Simulation summary

Q: What does optB86b-vdW give for a bilayer van der Waals heterostructure of PtSe₂ on ZrS₂ with parallel AbC BcA stacking (registry given bottom first, anions in caps, strained to a shared lattice constant a) (remark: not checked against measurements)?
A: The electrostatic potential jump from the vacuum below to the vacuum above is 95.5 mV, the interlayer shear phonon frequency with the layers treated as rigid is 13.6 1/cm and the wavenumber of the rigid-layer breathing mode is 32.4 1/cm.

Q: What does rev-vdW-DF2//r2SCAN+rVV10 give for the reaction RuCp2 → Ru(C5H5)* + C5H5* (RuCp2 = bis(cyclopentadienyl)ruthenium) on bare (100) face of TiN (in-plane cell area 1.16 nm²) (remark: r2SCAN+rVV10 missed its lab check on barriers; a structure isn't fully relaxed)?
A: The barrier height measured from the adsorbed state is 2.20 eV and the ETS − E(separated reactants) is 1.59 eV.

Task: estimate the rev-vdW-DF2 result for the dissociation of RuO(Me-amd)* into Ru(Me-amd)* and O* on the Ru(101̄5) surface (Me-amd: N,N'-dimethylacetamidinate) (remark: this method missed its lab check).
Answer: activation energy from the adsorbed reactant 0.59 eV

Q: What does HSE06 give for an O vacancy near the interfaces of HfO₂ over SiO₂ on Si(001) (interface no. 4, lower (001) face of Si/amorphous SiO₂, 0.9 Å from the interface into the SiO₂, site coordinated by 2 Si) (remark: one site in one model; shallow levels aren't counted)?
A: The defect charge stable across the Si bandgap is 0.00 e.

Q: What does rev-vdW-DF2//r2SCAN+rVV10 give for the removal of one surface atom as SiF4(g) on Si(110):H, one H on each top Si atom, after substituting F for 9.6 H per nm² (1.25 nm² slab cell) (remark: not checked against measurements; an upper bound)?
A: The minimum removal energy over the sites sampled, any ligands coming from the surface is 2.65 eV.

Task: estimate the r2SCAN+rVV10 result for rearranged OH-terminated amorphous InGaZnO₄ after adsorption of 0.9 HF/nm² (1.16 nm² slab cell) (remark: one patch of a glass that a learned potential made).
Answer: mean net atomic charge (Bader) before modification, surface Ga that gains 1 added F neighbors 1.89 e, ⟨q_Bader⟩ after modification, surface Ga coordinated by 1 added F 2.01 e, mean d(Ga–O) of intact back bonds, pre-modification, surface Ga receiving 1 added F 1.870 Å and mean Ga–O back-bond length after modification, intact back bonds of surface Ga bonded to 1 added F 1.933 Å

Q: What does r2SCAN give for amorphous indium zinc oxide (In:Zn = 2:1 in atomic ratio) with interstitial oxygen (where, in charge state 0, a peroxide bond joins an O with 2.20 and 2.26 Å bonds to In and an O with 2.18, 2.26 and 2.31 Å bonds to In) (remark: a learned potential made the glass; not checked against measurements, and a related check on crystals missed; one site in one model)?
A: The (0/2-) transition level above the valence band is 0.43 eV.

Q: What does RPBE on rescaled rev-vdW-DF2 geometries give for C_Mo in Mo(100) (site depth 4.6 Å) (C moves off-site on relaxation) (remark: the same calculation in rev-vdW-DF2 missed its lab check on pure metals)?
A: The energy cost of replacing one molybdenum atom by carbon, relative to gaseous CH₄ less 2 H₂ and to solid molybdenum is 3.97 eV.

Task: estimate the r2SCAN+rVV10 result for wurtzite GaN with Sc on 50% of the cation sites, with the dopants confined to every second basal plane (stress-free, Ga24Sc24N48 cell, single domain) (remark: not checked against measurements).
Answer: piezoelectric coefficient e33 1.63 C/m2, piezoelectric coefficient e31 -0.41 C/m2, piezoelectric coefficient e15 -0.30 C/m2 and effective e31 of a clamped film -1.39 C/m2

Task: estimate the r2SCAN result for silver subfluoride (Ag₂F) in P3̄m1.
Answer: a 2.996 Å and c lattice constant 5.721 Å
As measured, it has a = 2.989 Å (anti-CdI2 type).

Task: estimate the LAK on r2SCAN geometries result for a Zn atom (bonded to 4 O; 2.89 Å from the defect) at an O vacancy holding two H (charge 0; as two H on metals; the missing O was bonded to 1 In, 1 Ga and 1 Zn; nearest metals Ga at 2.2 Å, Zn at 2.2 Å, In at 2.3 Å, Zn at 3.3 Å and Zn at 3.5 Å) in amorphous In-Ga-Zn oxide (In:Ga:Zn = 1:3:6) (remark: such values missed their lab check; a learned potential made the glass).
Answer: ⁶⁷Zn quadrupole coupling constant (C_Q) -14.2 MHz

Q: What does scalar-relativistic r2SCAN give for an isolated neutral Li–Cr atom pair (lowest state identified, negative values mean the chromium end is negative)?
A: The net electric dipole at a pair distance of 0.7 Å is 2.77 D, the net electric dipole at a pair distance of 0.8 Å is 2.60 D, the net electric dipole at a pair distance of 0.9 Å is 2.26 D, the net electric dipole at a pair distance of 1 Å is 1.81 D, the net electric dipole at a pair distance of 1.1 Å is 1.25 D and the net electric dipole at a pair distance of 1.2 Å is -1.29 D.